Formula	Space group	Method	Remark	Result
Tb3NTe3	P21/c	r²SCAN+rVV10	4f levels left out	E_hull 0.0 meV atom⁻¹; density ρ 7.35 g cm⁻³; formation energy per atom including spin-orbit coupling -1.782 eV/atom
Y2Ni15Ir2	R-3m	r2SCAN	-	principal component of the electric field gradient at the yttrium site -0.20 ×10²¹ V/m²; EFG asymmetry (Y) 0.00
rhombohedral CuMnTeSe	No. 160	r²SCAN + SOC	-	magnetocrystalline anisotropy K 0.78 MJ/m³; magnetocrystalline energy 0.48 meV per magnetic atom
orthorhombic V₂Rh₃Ir₃	No. 38	r2SCAN	-	formation enthalpy -0.50 eV/atom
K3Na2LiTeO6	Cc	r2SCAN	-	linear pressure coefficient of Eg 90.2 meV/GPa; calculated band gap volume deformation potential -5.47 eV; calculated volume deformation potential of the minimum direct band gap -5.44 eV; K 60.6 GPa
L12 Pd₃Au	No. 221	r2SCAN	-	intraband plasma frequency 6.16 eV; RMS Fermi velocity 4.82 ×10⁵ m/s; ρλ 7.98 ×10⁻¹⁶ Ω m²; spin polarization of the current 4 %
orthorhombic Sr₃Ag₄In₄	No. 71	r2SCAN	-	bulk modulus K 48 GPa
cubic Rh₇Al	No. 225	r2SCAN	-	bare Drude plasma energy 7.42 eV; Q_LSP (−ε′/ε″) at 633 nm 1.2; solar-weighted absorptance of an optically thick sample 19 %; daylight transmission at 10 nm thickness 15 %; mean interband ε″ (800–2500 nm) 62
hexagonal LaAmCl₆	No. 174	r²SCAN+rVV10	-	electron density-of-states effective mass 16 m_e; effective density of states in the conduction band at 300 K 1.7e+21 per cm³; energy separation to the next conduction band of the same spin 3.10 eV; energy offset to the CBM of the other spin channel 2.60 eV; mh* 6.0 m_e; hole density-of-states effective mass 3.4 m_e
monoclinic Na₂Nb₃F₉	No. 12	r2SCAN	-	electron density-of-states effective mass 30 m_e; effective density of states in the conduction band at 300 K 4.1e+21 per cm³; energy separation to the next conduction band 0.03 eV; hole density-of-states effective mass 15 m_e; hole effective density of states (Nv) at 300 K 1.4e+21 per cm³; energy offset between the first and second valence bands 0.88 eV
monoclinic PdAuSb₄	No. 14	r2SCAN	-	ε1 at 633 nm -0.04; ε″(633 nm) 35
Rb5NbS4F2	Amm2	r²SCAN+rVV10 shifted to the HSE06 gap	-	direct absorption onset at α = 1 μm⁻¹ 3.65 eV; calculated optical absorption onset relative to Eg 0.03 eV; direct absorption onset at α = 10 μm⁻¹ 3.84 eV; direct optical absorption coefficient α at λ = 589 nm 0.00 per μm; maximum theoretical PV efficiency for a 0.5-micrometer-thick absorber (direct absorption only) 0.7 %